Relaxed structures from a DFT study of P on N's site in Al7BN8 (Cm)

They can include metastable forms and reference structures, such as a clean host or a free molecule. Learned potentials proposed many of the starting structures, and made any amorphous part.

A periodic cell (Al105B15N119P, charge -1, atomic moments summing to 0.3 μB), relaxed in r2SCAN with forces of up to 0.16 eV/Å left:
240
Lattice="9.7746 -9.1373 5.2844 -9.7746 -9.1373 -5.2844 4.8652 -9.1373 -10.5552" pbc="T T T"
Al -4.979 -16.523 -13.254
Al 0.06 -22.865 -13.123
N -1.748 -19.706 -13.079
N -1.749 -16.865 -13.082
Al 0.06 -13.71 -13.123
N 0.833 -21.345 -12.275
B -2.172 -18.29 -12.278
N 0.688 -18.287 -12.261
N -4.238 -15.163 -12.276
Al -2.388 -15.246 -12.266
N 0.832 -15.229 -12.275
N 2.985 -21.333 -10.673
N -1.805 -18.288 -10.652
N 2.985 -15.242 -10.673
N -1.919 -12.202 -10.674
Al -4.901 -15.249 -10.552
N 3.119 -24.368 -10.532
Al 0.118 -21.326 -10.526
Al 4.877 -21.325 -10.546
Al 0.062 -18.287 -10.528
N 3.137 -18.288 -10.517
N -1.766 -15.253 -10.529
Al 0.117 -15.249 -10.526
Al 4.876 -15.249 -10.545
Al -0.027 -12.206 -10.549
N 3.119 -12.205 -10.532
Al 4.869 -9.15 -10.53
N 5.488 -25.877 -9.678
Al 2.444 -10.71 -9.666
N 5.488 -10.697 -9.678
Al 2.482 -22.875 -9.637
N 5.492 -22.82 -9.63
N 0.635 -19.798 -9.616
Al 2.508 -19.788 -9.627
N 5.494 -19.832 -9.621
Al -2.39 -16.752 -9.634
N 0.635 -16.777 -9.616
Al 2.509 -16.787 -9.627
N -4.283 -16.712 -9.558
N 5.494 -16.742 -9.621
Al -2.404 -13.756 -9.638
N 5.493 -13.754 -9.63
N -4.284 -13.746 -9.63
N 0.6 -13.7 -9.629
Al 2.482 -13.7 -9.638
N 0.576 -10.7 -9.64
Al 4.796 -10.913 -7.969
Al 4.948 -22.802 -7.852
Al 4.948 -13.773 -7.851
Al 0.054 -13.743 -7.852
N 3.025 -22.965 -7.793
N 7.921 -22.724 -7.784
N 7.921 -19.938 -7.781
Al 0.069 -19.817 -7.846
Al 4.951 -19.788 -7.843
Al 9.834 -19.821 -7.838
N 3.04 -19.676 -7.782
N 3.04 -16.897 -7.782
Al 0.07 -16.757 -7.846
Al 4.951 -16.786 -7.843
Al 9.835 -16.753 -7.838
N -1.847 -16.639 -7.786
N 7.922 -16.638 -7.781
N -1.857 -13.854 -7.794
N 7.921 -13.851 -7.783
Al -4.813 -13.709 -7.85
N 3.026 -13.609 -7.795
N 2.939 -10.859 -7.817
N -6.73 -10.802 -7.79
Al -4.814 -10.682 -7.848
Al 0.071 -10.663 -7.849
N -1.847 -10.544 -7.792
N 2.939 -7.441 -7.818
N 0.655 -21.327 -6.981
Al 2.495 -21.322 -6.972
N 5.706 -21.304 -6.997
B 7.335 -21.328 -6.983
N 10.423 -21.335 -6.977
N 0.823 -18.288 -7.001
B 2.455 -18.288 -6.983
N 5.542 -18.287 -6.976
Al 7.38 -18.288 -6.972
N 10.582 -18.287 -6.997
Al 2.495 -15.251 -6.973
N 5.707 -15.27 -6.997
N -4.061 -15.228 -6.98
B -2.432 -15.241 -6.984
N 0.655 -15.247 -6.981
B 7.336 -15.247 -6.982
N 10.423 -15.24 -6.977
N 5.537 -12.273 -6.992
B -7.308 -12.2 -6.997
N -4.224 -12.196 -6.99
Al -2.383 -12.197 -6.983
N 0.79 -12.215 -7.004
B 2.409 -12.217 -6.998
Al 7.387 -12.191 -6.982
N -4.062 -9.15 -7.007
B -2.428 -9.15 -6.993
N 0.674 -9.15 -6.993
Al 2.533 -9.149 -6.982
P 5.674 -9.15 -7.019
N 2.983 -18.287 -5.388
N 12.737 -18.287 -5.384
N -1.899 -15.243 -5.39
N 7.856 -15.235 -5.389
N -6.776 -12.2 -5.399
N 2.97 -12.193 -5.402
N -1.886 -9.15 -5.405
N 2.969 -6.107 -5.401
Al 4.881 -18.287 -5.259
Al -0.002 -15.245 -5.263
Al 9.749 -15.231 -5.265
Al -4.877 -12.193 -5.27
N -1.753 -12.204 -5.253
Al 4.875 -12.188 -5.268
Al 0.01 -9.149 -5.276
N 3.134 -21.331 -5.244
Al 5.012 -21.331 -5.24
Al 0.131 -18.287 -5.245
N 8.002 -18.287 -5.242
Al 9.871 -18.287 -5.247
N 3.135 -15.243 -5.245
Al 5.013 -15.243 -5.24
Al 0.115 -12.206 -5.25
N 8.01 -12.185 -5.245
N -6.633 -9.15 -5.238
Al -4.748 -9.15 -5.247
N 3.036 -9.15 -5.194
Al 0.114 -6.093 -5.25
Al 4.867 -9.15 -4.998
Al 2.5 -19.837 -4.35
Al -2.382 -16.792 -4.353
Al 2.5 -16.737 -4.35
N 10.351 -16.737 -4.356
Al 12.219 -16.726 -4.382
Al -2.384 -13.692 -4.356
N 0.621 -13.744 -4.354
Al 2.503 -13.747 -4.356
Al 7.371 -13.681 -4.354
Al -7.261 -10.653 -4.351
N -4.235 -10.696 -4.366
Al -2.361 -10.698 -4.368
Al -7.261 -7.645 -4.351
N -4.235 -7.603 -4.366
Al -2.361 -7.601 -4.369
N 0.621 -4.556 -4.354
Al 2.502 -4.552 -4.356
N 0.618 -19.832 -4.346
N 5.497 -19.786 -4.341
Al 7.379 -19.785 -4.349
N 5.498 -16.788 -4.34
Al 7.38 -16.789 -4.349
N 0.618 -16.742 -4.346
N -4.264 -13.688 -4.342
N 5.492 -13.691 -4.345
N 10.374 -13.738 -4.344
N 0.588 -10.66 -4.345
Al 2.457 -10.669 -4.334
N 5.493 -10.724 -4.274
Al 7.385 -10.686 -4.349
N 0.588 -7.639 -4.345
Al 2.456 -7.633 -4.334
Al 0.079 -16.776 -2.568
Al 4.96 -16.755 -2.564
Al 9.846 -16.773 -2.564
Al 0.082 -13.702 -2.583
Al 4.962 -13.729 -2.565
Al 9.829 -13.694 -2.567
Al -4.728 -10.676 -2.581
Al 0.072 -10.685 -2.566
Al -4.728 -7.624 -2.582
Al 0.07 -7.615 -2.566
Al 0.081 -4.598 -2.582
N -1.839 -16.893 -2.508
N 7.927 -16.892 -2.507
N 3.044 -16.637 -2.505
N 3.047 -13.847 -2.509
N -1.83 -13.59 -2.515
N 7.918 -13.583 -2.509
N -1.835 -10.806 -2.511
N 7.928 -10.799 -2.502
Al 4.956 -10.684 -2.512
N 3.038 -10.547 -2.497
N 3.036 -7.76 -2.492
Al 4.957 -7.617 -2.51
N -1.836 -7.494 -2.512
N -1.831 -4.71 -2.515
N 3.047 -4.455 -2.508
N 0.664 -18.288 -1.7
Al 2.506 -18.288 -1.688
Al -2.375 -15.236 -1.708
N 0.835 -15.23 -1.749
B 2.467 -15.239 -1.714
N 5.551 -15.242 -1.706
Al 7.392 -15.239 -1.698
N 10.565 -15.221 -1.719
B 12.183 -15.219 -1.711
B -2.411 -12.203 -1.707
N 0.67 -12.195 -1.707
Al 2.51 -12.201 -1.691
N 5.714 -12.21 -1.696
B 7.343 -12.197 -1.699
N 5.547 -9.151 -1.681
Al 7.392 -9.15 -1.688
Al -2.345 -9.15 -1.698
N 0.824 -9.149 -1.725
B 2.459 -9.143 -1.706
B -2.412 -6.096 -1.707
N 0.669 -6.105 -1.707
Al 2.508 -6.1 -1.687
Al -2.376 -3.063 -1.708
N 0.835 -3.07 -1.749
N 2.999 -15.237 -0.115
N 7.876 -12.194 -0.106
N 2.989 -9.15 -0.105
Al 0.137 -15.208 -0.012
Al 4.898 -15.244 0.014
N 8.021 -15.232 0.032
N 3.145 -12.194 0.039
Al 9.772 -12.192 0.021
Al 4.888 -9.15 0.035
N 8.027 -9.15 0.042
Al 0.148 -9.15 0.035
N 3.145 -6.105 0.04
Al 0.136 -3.092 -0.012
Al 5.021 -12.203 0.052
Al 5.022 -6.097 0.054
Al 2.512 -13.692 0.927
N 5.51 -13.749 0.943
Al 7.389 -13.745 0.929
Al 2.51 -10.701 0.931
N 5.509 -10.651 0.943
Al 7.392 -10.645 0.931
Al 2.511 -7.599 0.932
N 5.51 -7.649 0.942
Al 2.513 -4.608 0.928
Al 9.854 -10.662 2.716
N 7.935 -10.544 2.776
B 7.35 -9.15 3.573

A periodic cell (Al105B15N119P, charge +1, atomic moments summing to 0.6 μB), relaxed in r2SCAN with forces of up to 0.11 eV/Å left:
240
Lattice="9.7746 -9.1373 5.2844 -9.7746 -9.1373 -5.2844 4.8652 -9.1373 -10.5552" pbc="T T T"
Al -5.012 -16.449 -13.224
Al 0.068 -22.859 -13.13
N -1.735 -19.696 -13.091
N -1.74 -16.855 -13.086
Al 0.067 -13.691 -13.132
N 0.838 -21.338 -12.283
B -2.126 -18.278 -12.313
N 0.688 -18.275 -12.271
Al -2.376 -15.225 -12.265
N 0.835 -15.213 -12.284
N -4.229 -15.139 -12.264
N 2.985 -21.326 -10.67
N -1.824 -18.272 -10.673
N 2.984 -15.227 -10.674
N -1.92 -12.184 -10.679
Al -0.027 -12.192 -10.559
N 3.133 -24.371 -10.528
Al 0.125 -21.319 -10.535
Al 0.063 -18.274 -10.542
N 3.14 -18.276 -10.523
Al -4.901 -15.207 -10.548
N -1.759 -15.23 -10.535
Al 0.125 -15.23 -10.534
N 3.129 -12.188 -10.535
Al 4.864 -9.147 -10.532
Al 2.434 -10.703 -9.677
N 5.497 -10.677 -9.659
N 5.496 -25.9 -9.615
Al 2.484 -22.874 -9.643
N 5.495 -22.813 -9.628
N 0.628 -19.783 -9.626
Al 2.506 -19.771 -9.637
N 5.494 -19.823 -9.63
N 0.627 -16.767 -9.626
Al 2.505 -16.78 -9.637
N -4.275 -16.693 -9.592
Al -2.377 -16.722 -9.645
N 5.494 -16.729 -9.63
N -4.279 -13.722 -9.63
Al -2.399 -13.738 -9.644
N 0.603 -13.682 -9.635
Al 2.484 -13.68 -9.645
N 5.494 -13.744 -9.635
N 0.572 -10.688 -9.645
Al 4.779 -10.951 -7.975
Al 4.958 -22.777 -7.851
Al 0.075 -19.805 -7.853
Al 4.954 -19.77 -7.852
Al 4.954 -16.776 -7.852
Al 0.075 -16.742 -7.851
Al 4.957 -13.768 -7.857
Al -4.811 -13.686 -7.853
Al 0.059 -13.73 -7.858
Al -4.811 -10.668 -7.854
Al 0.062 -10.653 -7.856
N 3.033 -22.957 -7.798
N 7.925 -22.713 -7.793
N 7.925 -19.92 -7.793
Al 9.839 -19.808 -7.847
N 3.041 -19.669 -7.793
N 3.041 -16.881 -7.793
Al 9.84 -16.742 -7.846
N -1.845 -16.628 -7.8
N 7.925 -16.629 -7.793
N -1.852 -13.835 -7.801
N 7.925 -13.836 -7.795
N 3.033 -13.595 -7.801
N -6.729 -10.784 -7.798
N 2.938 -10.836 -7.821
N -1.85 -10.534 -7.798
N 2.933 -7.446 -7.814
P 5.72 -9.149 -7.071
N 0.654 -21.316 -6.988
Al 2.493 -21.31 -6.977
N 5.71 -21.285 -7
B 7.338 -21.309 -6.989
N 10.425 -21.318 -6.984
N 0.824 -18.274 -7.01
B 2.454 -18.274 -6.99
N 5.543 -18.273 -6.983
Al 7.381 -18.274 -6.977
N 10.588 -18.276 -7.004
N 5.71 -15.26 -7.002
N -4.057 -15.214 -6.997
B -2.428 -15.224 -6.992
N 0.656 -15.233 -6.986
Al 2.494 -15.239 -6.977
B 7.338 -15.238 -6.991
N 10.428 -15.232 -6.981
N 5.547 -12.266 -6.992
B -7.307 -12.183 -7.005
N -4.224 -12.18 -6.993
Al -2.385 -12.184 -6.984
N 0.794 -12.201 -7.009
B 2.406 -12.207 -6.998
Al 7.399 -12.185 -6.985
N -4.064 -9.135 -7.014
B -2.434 -9.137 -6.999
N 0.659 -9.138 -6.999
Al 2.499 -9.144 -6.987
N 2.98 -18.273 -5.393
N 12.739 -18.278 -5.379
N -1.9 -15.232 -5.396
N 7.853 -15.225 -5.395
N -6.778 -12.189 -5.402
N 2.97 -12.18 -5.401
N -1.893 -9.137 -5.407
N 2.97 -6.09 -5.398
N 3.136 -21.316 -5.254
Al 0.133 -18.273 -5.252
Al 4.88 -18.271 -5.269
Al 9.869 -18.275 -5.256
Al -0.002 -15.234 -5.27
N 3.136 -15.23 -5.253
Al 9.747 -15.221 -5.273
Al -4.875 -12.183 -5.276
N -1.751 -12.193 -5.259
Al 0.115 -12.198 -5.253
Al 4.872 -12.189 -5.28
N 8.015 -12.178 -5.253
Al -4.741 -9.138 -5.255
Al -0.003 -9.137 -5.283
Al 0.11 -6.076 -5.255
Al 5.013 -21.309 -5.244
N 8.002 -18.273 -5.249
Al 5.013 -15.232 -5.246
N -6.629 -9.14 -5.246
N 3.036 -9.133 -5.217
Al 4.832 -9.107 -4.98
N 0.617 -19.819 -4.35
Al 2.499 -19.827 -4.359
Al 7.375 -19.765 -4.356
Al -2.383 -16.784 -4.362
Al 7.375 -16.781 -4.356
Al 2.5 -16.719 -4.358
N 10.348 -16.725 -4.359
Al 12.209 -16.719 -4.391
Al -2.382 -13.678 -4.362
N 0.62 -13.737 -4.353
Al 2.499 -13.744 -4.362
N 5.493 -13.675 -4.352
Al 7.374 -13.669 -4.363
N 10.379 -13.731 -4.351
N -4.234 -10.687 -4.374
Al -2.361 -10.692 -4.376
Al 7.4 -10.681 -4.367
Al -7.244 -10.642 -4.364
N 0.585 -10.645 -4.354
Al -7.237 -7.642 -4.355
N -4.238 -7.587 -4.374
Al -2.364 -7.583 -4.377
N 0.581 -7.628 -4.355
N 0.617 -4.538 -4.359
Al 2.496 -4.526 -4.361
N 5.496 -19.766 -4.346
N 5.496 -16.776 -4.348
N 0.618 -16.729 -4.347
N -4.262 -13.678 -4.35
Al 2.447 -10.655 -4.347
N 5.499 -10.685 -4.338
Al 2.441 -7.614 -4.345
Al 0.08 -16.769 -2.571
Al 9.837 -16.76 -2.571
Al 4.962 -16.74 -2.571
Al 0.084 -13.695 -2.579
Al 4.961 -13.72 -2.573
Al 9.831 -13.681 -2.575
Al -4.71 -10.668 -2.59
Al 0.073 -10.676 -2.571
Al -4.711 -7.609 -2.588
Al 0.071 -7.602 -2.572
Al 0.082 -4.583 -2.586
N -1.837 -16.88 -2.515
N 7.924 -16.876 -2.514
N 3.045 -16.628 -2.511
N 3.046 -13.832 -2.516
N -1.828 -13.585 -2.518
N 7.92 -13.573 -2.52
N -1.835 -10.792 -2.519
N 7.927 -10.78 -2.52
Al 4.962 -10.664 -2.538
N 3.046 -10.538 -2.52
N 3.044 -7.735 -2.518
Al 4.962 -7.598 -2.523
N -1.837 -7.485 -2.52
N -1.83 -4.693 -2.522
N 3.047 -4.444 -2.518
N 0.838 -3.051 -1.75
N 0.666 -18.274 -1.691
Al 2.509 -18.275 -1.69
Al -2.372 -15.228 -1.704
N 0.838 -15.231 -1.736
B 2.468 -15.232 -1.716
N 5.549 -15.226 -1.711
Al 7.388 -15.225 -1.703
N 10.567 -15.21 -1.724
B 12.177 -15.201 -1.705
B -2.407 -12.195 -1.71
N 0.673 -12.185 -1.714
Al 2.511 -12.188 -1.694
N 5.715 -12.189 -1.723
B 7.346 -12.183 -1.713
Al -2.344 -9.138 -1.697
N 0.83 -9.138 -1.737
B 2.459 -9.136 -1.714
N 5.547 -9.135 -1.704
Al 7.393 -9.135 -1.695
B -2.409 -6.082 -1.712
N 0.67 -6.092 -1.717
Al 2.508 -6.085 -1.693
Al -2.375 -3.049 -1.709
N 2.993 -15.229 -0.112
N 7.871 -12.178 -0.115
N 2.99 -9.138 -0.119
Al 0.146 -15.207 0.003
Al 4.898 -15.228 0.007
N 8.019 -15.218 0.023
Al 0.014 -12.179 0.001
N 3.151 -12.181 0.029
Al 5.027 -12.185 0.036
Al 9.77 -12.176 0.012
Al 0.151 -9.139 0.025
Al 4.889 -9.137 0.017
N 8.029 -9.136 0.03
Al 0.013 -6.101 -0.002
N 3.152 -6.095 0.028
Al 5.027 -6.087 0.042
Al 0.143 -3.081 -0.015
Al 2.516 -13.67 0.919
N 5.509 -13.732 0.93
Al 7.389 -13.733 0.919
Al 2.51 -10.692 0.92
N 5.51 -10.634 0.93
Al 7.391 -10.626 0.921
Al 2.51 -7.583 0.919
N 5.51 -7.64 0.931
Al 2.514 -4.606 0.917
Al 9.857 -10.644 2.712
N 7.938 -10.534 2.768
B 7.351 -9.139 3.564

A periodic cell (Al105B15N119P, charge +6), relaxed in r2SCAN with forces of up to 0.22 eV/Å left:
240
Lattice="9.7746 -9.1373 5.2844 -9.7746 -9.1373 -5.2844 4.8652 -9.1373 -10.5552" pbc="T T T"
Al -4.974 -16.54 -13.24
Al 0.042 -22.872 -13.125
N -1.8 -19.634 -13.103
N -1.8 -16.915 -13.103
Al 0.042 -13.678 -13.126
B -1.843 -18.274 -12.41
N 0.816 -21.347 -12.288
N 0.686 -18.274 -12.323
N -4.217 -15.255 -12.256
Al -2.366 -15.214 -12.291
N 0.817 -15.202 -12.288
N -1.754 -18.274 -10.903
N 2.953 -21.34 -10.653
N 2.954 -15.209 -10.653
N -1.934 -12.183 -10.663
Al 0.178 -18.274 -10.583
Al -4.913 -15.235 -10.56
N -1.739 -15.193 -10.566
Al -0.036 -12.162 -10.552
N 3.124 -24.389 -10.508
Al 0.157 -21.367 -10.543
Al 4.854 -21.329 -10.536
N 3.057 -18.274 -10.501
Al 4.922 -18.274 -10.463
Al 0.158 -15.182 -10.543
Al 4.855 -15.22 -10.536
N 3.124 -12.16 -10.508
Al -2.171 -16.795 -9.882
N 0.59 -19.799 -9.654
N -4.235 -16.904 -9.734
N 0.59 -16.75 -9.654
Al 2.435 -10.672 -9.669
N 5.498 -25.938 -9.596
Al 2.477 -22.898 -9.623
N 5.472 -22.833 -9.611
Al 2.487 -19.791 -9.62
N 5.451 -19.828 -9.608
Al 2.487 -16.758 -9.62
N 5.451 -16.721 -9.608
N -4.272 -13.79 -9.615
Al -2.389 -13.724 -9.626
N 0.586 -13.652 -9.611
Al 2.478 -13.65 -9.622
N 5.472 -13.717 -9.612
N 0.58 -10.673 -9.622
N 5.498 -10.612 -9.596
N -1.894 -16.813 -8.048
Al 4.8 -10.871 -7.954
Al 0.057 -19.816 -7.888
Al 9.82 -19.803 -7.858
Al 0.056 -16.732 -7.888
Al 9.82 -16.748 -7.858
Al -3.758 -16.57 -7.876
Al -4.86 -13.631 -7.859
Al -4.844 -10.652 -7.859
N 3.023 -22.993 -7.765
Al 4.951 -22.827 -7.835
N 7.904 -22.72 -7.807
N 7.901 -19.929 -7.789
Al 4.923 -19.785 -7.826
N 3 -19.672 -7.778
N 3 -16.876 -7.777
Al 4.923 -16.764 -7.826
N 7.9 -16.621 -7.79
N 7.904 -13.829 -7.807
Al 0.082 -13.69 -7.831
Al 4.951 -13.722 -7.836
N 3.023 -13.556 -7.764
N -6.757 -10.791 -7.8
N 2.989 -10.765 -7.777
Al 0.068 -10.636 -7.842
N -1.843 -10.499 -7.796
N 2.99 -7.51 -7.777
N -1.847 -13.748 -7.718
N 0.617 -21.317 -6.997
Al 2.473 -21.317 -6.964
N 5.691 -21.323 -6.989
B 7.317 -21.31 -6.982
N 10.41 -21.308 -6.982
Al -2.155 -18.275 -6.99
N 0.75 -18.274 -7.03
B 2.433 -18.274 -6.99
N 5.517 -18.275 -6.98
Al 7.357 -18.275 -6.972
N 10.573 -18.275 -7.016
N 0.617 -15.232 -6.997
Al 2.473 -15.232 -6.963
N 5.691 -15.226 -6.989
B 7.317 -15.239 -6.981
N 10.409 -15.242 -6.982
B -7.333 -12.16 -6.993
N -4.241 -12.152 -6.994
N 0.82 -12.174 -6.982
B 2.411 -12.22 -6.968
N 5.557 -12.157 -6.971
Al 7.407 -12.198 -7.006
Al -2.41 -12.069 -6.95
N -4.07 -9.137 -7.025
B -2.442 -9.137 -7.015
Al 2.502 -9.137 -6.962
N -3.967 -15.049 -6.928
N 0.686 -9.137 -6.942
B -2.478 -14.714 -6.723
N 2.936 -18.274 -5.397
N 12.731 -18.275 -5.393
N 7.84 -15.229 -5.378
N -1.901 -15.132 -5.378
N -6.802 -12.181 -5.396
N 2.984 -12.17 -5.378
N -1.922 -9.137 -5.393
P 5.005 -9.137 -5.353
N 2.985 -6.104 -5.38
Al 4.852 -18.274 -5.268
N 7.995 -18.275 -5.254
Al 9.859 -18.275 -5.257
Al 14.62 -18.275 -5.273
Al 0.01 -15.2 -5.261
Al 9.739 -15.25 -5.268
Al -4.9 -12.179 -5.277
Al 4.861 -12.177 -5.276
N 8.035 -12.219 -5.282
N -6.629 -9.138 -5.277
Al -4.747 -9.138 -5.272
Al -0.053 -9.137 -5.264
N 3.125 -21.335 -5.245
Al 5.004 -21.331 -5.235
Al 0.161 -18.274 -5.24
N 3.125 -15.213 -5.244
Al 5.004 -15.218 -5.235
N -1.769 -12.165 -5.233
Al 0.091 -12.181 -5.238
N -1.769 -6.11 -5.234
Al 0.091 -6.092 -5.239
N 3.293 -9.137 -5.093
Al 7.603 -10.617 -4.598
N 0.59 -19.839 -4.357
Al 2.481 -19.838 -4.358
Al 7.359 -19.753 -4.358
Al -2.398 -16.768 -4.36
Al 7.359 -16.796 -4.357
N 0.59 -16.71 -4.356
Al 2.481 -16.711 -4.358
Al 12.209 -16.74 -4.385
N -4.263 -10.687 -4.378
Al -2.39 -10.672 -4.355
Al -7.249 -10.618 -4.397
N 5.539 -10.507 -4.45
Al -7.249 -7.657 -4.398
N -4.263 -7.587 -4.378
Al -2.39 -7.602 -4.355
N 5.476 -19.778 -4.347
N 5.476 -16.771 -4.346
N 10.355 -16.739 -4.338
N 10.36 -13.761 -4.327
N -4.281 -13.671 -4.34
N 0.612 -13.71 -4.338
Al 2.481 -13.745 -4.342
Al 7.385 -13.688 -4.342
Al -2.407 -13.607 -4.278
N 5.503 -13.621 -4.33
Al 2.403 -10.714 -4.346
N 0.58 -10.623 -4.346
N 0.58 -7.651 -4.346
Al 2.404 -7.559 -4.347
N 0.612 -4.564 -4.338
Al 2.482 -4.529 -4.343
Al 4.059 -9.136 -2.911
N 7.881 -10.599 -2.764
Al 0.061 -16.765 -2.575
Al 4.93 -16.759 -2.574
Al 9.843 -16.777 -2.558
Al 4.914 -13.78 -2.574
Al 0.082 -13.694 -2.554
Al 6.017 -10.842 -2.592
Al -4.699 -10.687 -2.607
Al 0.043 -10.687 -2.553
Al -4.699 -7.588 -2.607
Al 0.044 -7.587 -2.553
Al 0.082 -4.58 -2.554
N -1.858 -16.873 -2.53
N 7.931 -16.913 -2.511
N 3.017 -16.621 -2.515
N 3.032 -13.823 -2.512
Al 9.856 -13.722 -2.548
N -1.835 -13.576 -2.474
N -1.854 -10.796 -2.507
N 2.942 -10.506 -2.528
N 2.944 -7.765 -2.53
N -1.853 -7.479 -2.507
N -1.835 -4.698 -2.474
N 3.032 -4.45 -2.512
N 7.927 -13.664 -2.434
N 5.595 -9.137 -1.819
N 0.646 -18.275 -1.705
Al 2.487 -18.275 -1.712
B 2.441 -15.251 -1.709
N 5.533 -15.259 -1.709
Al 7.364 -15.344 -1.666
Al -2.389 -15.236 -1.685
N 0.821 -15.239 -1.725
N 10.594 -15.238 -1.698
B 12.185 -15.191 -1.685
B -2.418 -12.208 -1.693
N 0.668 -12.179 -1.694
Al 2.509 -12.182 -1.693
Al -2.339 -9.137 -1.704
N 0.722 -9.137 -1.669
B -2.417 -6.066 -1.693
N 0.668 -6.095 -1.695
Al 2.509 -6.092 -1.694
Al -2.388 -3.038 -1.685
N 0.821 -3.036 -1.725
N 5.807 -12.362 -1.643
B 2.242 -9.14 -1.578
B 7.296 -12.697 -1.439
N 2.973 -15.231 -0.112
N 7.873 -12.28 -0.094
N 2.937 -9.138 -0.127
Al 0.135 -15.228 0.016
Al 4.874 -15.233 0.007
N 3.125 -12.173 0.029
Al 9.785 -12.211 0.023
Al 4.856 -9.137 -0.019
N 8.031 -9.137 0.029
N 3.126 -6.102 0.029
Al 0.135 -3.047 0.017
Al 4.977 -12.2 0.07
Al 4.977 -6.075 0.07
Al 2.489 -13.675 0.91
N 5.493 -13.741 0.944
Al 2.461 -10.703 0.941
N 5.496 -10.626 0.886
Al 7.376 -10.644 0.924
Al 2.462 -7.573 0.941
N 5.496 -7.649 0.886
Al 2.489 -4.6 0.91
Al 7.368 -13.805 1.006
Al 9.836 -10.647 2.709
N 7.917 -10.539 2.754
B 7.327 -9.137 3.546
